First-principles data

the reaction SiH3CH3* → SiH2CH3* + H* on Ru/Si-terminated CsCl-type RuSi(110) precovered with 14.4 Si per nm², 0.97 nm² cell | harmonic transition-state theory on RPBE//rev-vdW-DF2 (remark: the reactant is unbound in this method, so this means little) | log10 k_fwd (s⁻¹) at 200 °C 1.5 | log10 k_fwd (s⁻¹) at 300 °C 3.2 | log10 k_fwd (s⁻¹) at 400 °C 4.4
atomic Mo adsorbed on Si-terminated Mo3Si(110) precovered with 5.9 F per nm², 1.35 nm² cell | optB88-vdW//rev-vdW-DF2 (remark: the same calculation in rev-vdW-DF2 missed its lab check on clean surfaces) | formation energy with respect to Mo(s) 1.32 eV | change in E_ads with respect to the pristine surface (positive = less strongly bound) 0.13 eV
IrCp(CO)2 adsorbed on Ir(211) precovered with 7.7 O per nm², 1.82 nm² cell | rev-vdW-DF2 (remark: an adsorbed state may be short-lived) | sum of net atomic Bader charges over the adsorbate 0.16 e | adsorption-induced work function shift Δφ -0.69 eV | highest harmonic wavenumber of the adsorbate 3124 cm^-1
SiO2/Si(001) (model 3), Si dangling bond (backed by three Si, a model of the Pb1 centre) near the interface, 1.0 Å into the Si from interface 1, total charge -1, reaction: Si-H → bare Si + H in a nearby bond | r2SCAN (remark: one path at one site in one model; the bonds that change differ from those named; the same calculation in HSE06 missed its lab check) | energy of the transition state relative to the neutral passivated site alone and an electron at the conduction edge of Si 2.49 eV | energy of the final state relative to the neutral passivated site alone and an electron at the conduction edge of Si 2.26 eV